Simulation summary

Within r2SCAN+U, LiNi(SO4)F (P-1) is found to have a distance between the nearest sulfur and oxygen atoms of 1.47 Å, a distance between the nearest lithium and fluorine atoms of 1.81 Å and a distance between the nearest nickel and fluorine atoms of 1.96 Å.
Within r2SCAN+rVV10, Ta<sub>3</sub>SBr<sub>7</sub> (Cm, monoclinic) (temp. 600 K) is found to have a median velocity of phonons carrying heat along the worst-conducting direction of 1.3 km s⁻¹ and a median lifetime of heat-carrying phonons along the direction of lowest thermal conductivity of 23 ps.
Within r2SCAN + spin-orbit coupling, ScRhSi2 (Pnma) (remark: The undoped crystal's own electrons and holes change the coefficient by 10 μV/K or more up to 10²¹ per cm³ at 300 K, up to 10²¹ at 600 K and up to 10²¹ at 900 K, and the second set's often at heavier doping and lower temperature too. Those values hang on the overlap, and on giving electrons and holes the same relaxation time. HSE06 gives these bands no gap) is found to have a Seebeck coefficient at zero doping and 300 K with 1/τ(E) ∝ DOS(E) of -4 μV K⁻¹, a Seebeck coefficient at zero doping and 600 K with 1/τ(E) ∝ DOS(E) of 12 μV K⁻¹ and a Seebeck coefficient at zero doping and 900 K with 1/τ(E) ∝ DOS(E) of 19 μV K⁻¹.
Within DFT (r2SCAN), BiPt<sub>3</sub>O<sub>8</sub> (P6<sub>3</sub>mc, hexagonal) (temp. 300 K) (remark: metallic, and in good metals electrons carry most of the heat; the lattice part leaves out scattering by electrons, so may be too high) is found to have a phonon thermal conductivity of 15 W/m-K, a lattice contribution to thermal conductivity in the isotopically pure limit of 15 W/m-K, a polycrystalline lattice thermal conductivity (100 nm grain size) of 7.5 W/m-K, a lattice thermal diffusivity of 6.5 mm²/s, a volumetric heat capacity at constant volume of 2.27 MJ/(m³ K) and a heat-capacity-weighted anharmonic phonon linewidth as a percentage of frequency of 0.82.
Within DFT (r2SCAN), Ba<sub>2</sub>ZnSi<sub>2</sub>O<sub>7</sub> (C2/c, monoclinic) (temp. 300 K) is found to have a median mean free path of heat-carrying phonons of 37 nm, a median speed of heat-carrying phonons of 2.6 km s⁻¹ and a median phonon lifetime (heat-carrying modes) of 12 ps.
Within r2SCAN+U and HSE06, MnCr<sub>2</sub>SnO<sub>6</sub> (R3, rhombohedral) is found to have a centre of the most intense infrared absorption band of 480 cm^-1, an absolute infrared intensity of the most intense band of 2973 km/mol, a combined IR intensity of all vibrational modes of 7788 km/mol and a highest longitudinal-optic (LO) polar mode frequency of 704 cm^-1.
CaSb<sub>2</sub>Te<sub>4</sub> (R-3m, rhombohedral) (temp. 300 K) was studied in r2SCAN+rVV10, where its lattice thermal conductivity κ<sub>L</sub> in the a direction equals 2.7 W/m-K, its κ<sub>L</sub> along b equals 2.7 W/m-K and its lattice thermal conductivity along the c axis equals 0.90 W/m-K.
CoGa<sub>2</sub>O<sub>4</sub> (cobalt gallate) (Imma, orthorhombic) (temp. 600 K) was studied in r2SCAN+U, where its phonon thermal conductivity equals 12 W/m-K, its lattice contribution to thermal conductivity in the isotopically pure limit equals 12 W/m-K, its polycrystalline lattice thermal conductivity (100 nm grain size) equals 7.1 W/m-K, its lattice thermal diffusivity equals 3.3 mm²/s, its volumetric heat capacity at constant volume equals 3.74 MJ/(m³ K) and its heat-capacity-weighted anharmonic phonon linewidth as a percentage of frequency equals 2.9.